First-principles data

Crystal, System, Method, Remark, Result
NH2NH on O-precovered Ru(0001) (11.8 O/nm²), surface cell area 1.02 nm², rev-vdW-DF2, -, net Bader charge on the adsorbate -0.11 e; work function change on adsorption -1.20 eV; highest harmonic wavenumber of the adsorbate 3357 cm-1
"Hf(NMe2)4 adsorbed on Mo(110), with half a layer of O in threefold hollows (2×1)", "undissociated, 0.89 molecules/nm²", r2SCAN+rVV10, "partly dissociated, with a bond stretched by over 18%; at best metastable, as a reacted form is lower in r2SCAN+rVV10", net Bader charge on the adsorbate 0.29 e; work function change on adsorption -1.43 eV
"NH2 adsorbed on silanol-terminated α-quartz SiO2(0001), 9.7 geminal Si–OH nm⁻²", "undissociated, 0.70 molecules/nm²", r2SCAN+rVV10, -, net Bader charge on the adsorbate 0.04 e; vacuum level shift on adsorption -0.39 eV; magnitude of the adsorbate's Hirshfeld spin moment 0.94 μB